DFT results

sodium calcium antimonide (Na₂CaSb₂) (P4₂/mnm, #136) was studied in r2SCAN+rVV10, where its net magnetization equals 0.00 μB per atom.